First-principles data

compound	space group	system	theory	remark	E_f [eV atom⁻¹]
ScGa2Al3N6	Cm	-	LDA	-	-1.43
MoSTe	P-3m1	-	PET-MAD-S 1.6+D3(BJ) (machine-learned potential)	-	-0.61
ZrTe5	Cmcm	sheet, 1 layer	LDA	-	-0.46
K3Mo2O7I	P63/mmc	-	WC	doubtful: it includes the strain energy of another functional's geometry	-2.00
ordered Mg0.25Cd0.5Zn0.25Te	I-4	-	SCAN	-	-0.61
CaMgO4	P21/c	-	r2SCAN	doubtful: it includes the strain energy of another functional's geometry	-2.01
Ag3As	P63/mmc	-	r2SCAN	doubtful: it includes the strain energy of another functional's geometry	0.09
CdAuP3	C2/m	-	SevenNet-l3i5 (machine-learned potential)	-	-0.10
LiAgF4	P21/c	-	r2SCAN+SOC	doubtful: it includes the strain energy of another functional's geometry	-1.86
Ti3HfCN3	R3m	-	r2SCAN	doubtful: it includes the strain energy of another functional's geometry	-1.71
BaNi2PAs	I4mm	-	PET-OMat-S (machine-learned potential)	-	-0.71
ordered BaSnHf0.5Zr1.5O6	Cm	-	PBEsol	-	-2.98
ordered SnS1.25Se0.75	P3m1	-	r2SCAN+rVV10	doubtful: it includes the strain energy of another functional's geometry	-0.53
TiNbO4	Cmmm	-	PBEsol	-	-2.89
ordered Na0.5Li0.5S	P3m1	-	PBE	-	-0.86
ordered ZnS0.4Se0.2Te0.4	Imm2	-	PET-OMat-S+D3(BJ) (machine-learned potential)	-	-0.60
BiSb3SeTe5	Cm	-	PBEsol	-	-0.16
ordered In0.375Ga0.625P0.75As0.125Sb0.125	Cm	-	MACE-MPA-0 (machine-learned potential)	-	-0.28
K2H4PN	Pm	-	PBEsol	doubtful: it includes the strain energy of another functional's geometry	-0.33
Ti4Ta2HfVSi8	Cmmm	-	vdW-DF	-	-0.27
CoBi2Se4	R-3m	sheet, 1 layer	PET-OMat-S (machine-learned potential)	doubtful: it includes the strain energy of another functional's geometry	-0.21
TiWSn4	Fdd2	-	PET-OMAD-S (machine-learned potential)	-	-0.10
ordered Ga0.4Al0.6As	Cm	-	PBEsol	doubtful: it relaxed to a cell whose proportions differ from the given one's by over 8%	-0.38
TaZrTe4	P2/m	-	vdW-DF-cx	-	-0.59